DFT results

AM05 run on MoWGe2Si2 in I41md, no. 109 (remark: doubtful: it includes the strain energy of another functional's geometry) finished: mixing energy relative to WGeSi and MoGeSi in the I4mm structure = -1.715 meV per atom